DFT results

The (11-20) facet of HfMoCN (P3m1) (5.9-Å-thick slab) was studied in LDA, where its specific surface energy equals 3.1 J m⁻².

Within r²SCAN, the (010) surface of Ga4AlAs5 (Cm) (6.0 Å film) (remark: doubtful: it includes the strain energy of another functional's geometry) is found to have a specific surface energy of 0.8 J m⁻².